Computed values

Within BEEF-vdW, a BaAgSn(100) slab [P4/nmm, no. 129] (7.3-Å-thick slab) (remark: doubtful) is found to have a density of states within about 0.2 eV of the Fermi energy of 0.893 states/eV per atom.
The (100) surface of CaAg3In [I4mm] (10.3 Å film) was studied in DFT (r2SCAN), where its density of states within about 0.2 eV of the Fermi energy equals 0.492 states/eV per atom.
A (010) film of Ir2Pt (about 12 Å thick, with Rh for the outermost Ir) was studied in hybrid DFT (HSE06), where its density of states within about 0.2 eV of the Fermi energy equals 0.781 states/eV per atom.
Within DFT-PBEsol, a LaPdSb2(100) slab [P4/nmm, no. 129] (4.5-Å-thick slab) (remark: doubtful) is found to have a density of states within about 0.2 eV of the Fermi energy of 0.575 states/eV per atom.
a CoPd(10-10) slab [P-3m1, no. 164] (6.8-Å-thick slab) was studied in DFT-PBEsol, where its density of states within about 0.2 eV of the Fermi energy equals 1.422 states/eV per atom, its spin polarization near EF equals -46.74 % and its max. atomic spin moment ms equals 1.946 μ_B.
Within SG4, a Hf2Ir(100) slab [I4/mmm, no. 139] (6.5-Å-thick slab) is found to have a density of states within about 0.2 eV of the Fermi energy of 1.045 states/eV per atom.
a Mg2YPd4Al(10-10) slab [R-3m, no. 166] (3.9-Å-thick slab) was studied in DFT (r2SCAN) (remark: doubtful), where its density of states within about 0.2 eV of the Fermi energy equals 0.426 states/eV per atom.
Within hybrid DFT (HSE06), the (10-10) surface of RhAl6Ge2 [P-62m] (5.8 Å film) is found to have a density of states within about 0.2 eV of the Fermi energy of 0.274 states/eV per atom.
an ordered Ta0.5Nb1.5C(100) slab [Pmn21, no. 31] (9.2-Å-thick slab) was studied in DFT (LDA), where its density of states within about 0.2 eV of the Fermi energy equals 0.577 states/eV per atom.
Within hybrid DFT (HSE06), a Ta4Mo3(100) slab [C2/m, no. 12] (5.1-Å-thick slab) is found to have a density of states within about 0.2 eV of the Fermi energy of 0.658 states/eV per atom.
Within MVS, a BaCuCrAs2(100) slab [I-4m2, no. 119] (6.1-Å-thick slab) is found to have a density of states within about 0.2 eV of the Fermi energy of 0.317 states/eV per atom and a max. atomic spin moment ms of 3.508 μ_B.
Within r²SCAN+SOC, a CuGeAsSe(11-20) slab [R3m, no. 160] (5.9-Å-thick slab) (remark: doubtful) is found to have a density of states within about 0.2 eV of the Fermi energy of 0.457 states/eV per atom.
Within DFT (r2SCAN), a ScRu2Ga2(100) slab [P4/mbm, no. 127] (7.0-Å-thick slab) is found to have a density of states within about 0.2 eV of the Fermi energy of 0.576 states/eV per atom.
a TiFe2Ga(110) slab [Fm-3m, no. 225] (8.1-Å-thick slab) was studied in DFT (LDA), where its density of states within about 0.2 eV of the Fermi energy equals 1.036 states/eV per atom, its spin polarization near EF equals -43.48 % and its max. atomic spin moment ms equals 1.263 μ_B.
a SnSi8C(11-20) slab [R3m, no. 160] (5.6-Å-thick slab) was studied in DFT (r2SCAN), where its density of states within about 0.2 eV of the Fermi energy equals 0.100 states/eV per atom.
Within SG4, an YZn2Ge2(001) slab [Cmcm, no. 63] (7.9-Å-thick slab) is found to have a density of states within about 0.2 eV of the Fermi energy of 0.431 states/eV per atom.